Computed values

Ca5InSi2 (Fmmm) by WC -> electronic DOS in a window of about ±0.4 eV centered on the Fermi energy 0.600 states/eV per atom